First-principles data

Crystal & Symmetry & System & Method & Remark & Result \\
\hline
RuRh2Zn & I-4m2 & - & GGA-PBEsol & - & density of electronic states g(E) within roughly 0.2 eV on either side of the Fermi level 0.992 states/eV per atom; Fermi velocity averaged over the Fermi surface 3.371 10⁵ m/s; G_VRH 101.9 GPa; Young's modulus E in the Hill approximation 269.6 GPa; elastic stiffness constant C11 349.7 GPa; elastic stiffness constant C12 216.5 GPa \\
orthorhombic Cu1 Na2 O2 Rb1 & Pnnm & - & GGA-PBEsol & - & electron effective mass 0.77 m₀ \\
tetragonal Ag2 B1 In1 S4 & I-4 & - & r²SCAN & - & volume 20.2 Å³ per atom \\
monoclinic Bi1 La1 Li2 Te4 & P2/m & - & rMS-RPBEl & - & volume 31.2 Å³ per atom \\
tetragonal Ca1 Co1 Sn1 & P4/nmm & - & PBEsol+SOC & - & net spin moment 0.24 μ_B/atom \\
L12 AlPt3 & - & - & PET-OMat-S (machine-learned potential) & - & softest optical mode frequency at q = 0 (negative if unstable) 96.16 1/cm \\
monoclinic Pb2 S2 Se4 Te1 & C2 & - & mBEEF & - & theoretical energy gap 0.00 eV \\
cubic Co1 Sb1 Zn1 & F-43m & - & r²SCAN & - & EPC constant λ 0.441; electron MFP at 300 K 6.406 nm \\
rhombohedral Ga4 S2 Se1 Te1 & R3m & - & rVV10 & - & theoretical minimum direct band gap 0.174 eV \\
orthorhombic Ge1 Si2 & Imma & -1% biaxial strain in the (001) plane & GGA-PBEsol & - & volume 20.6 Å³ per atom \\
triclinic Ga2 Se3 Te1 Zn1 & P1 & - & r²SCAN & - & heat of formation -0.68 eV per atom \\
tetragonal Ge1 Mg4 Mn4 Si3 & I4mm & - & SCAN & not the ground state & theoretical energy gap 0.00 eV \\